With r2SCAN+rVV10, we obtain for BaIn₂Te₄ in Cccm, orthorhombic a volume of 37.8 A^3/atom.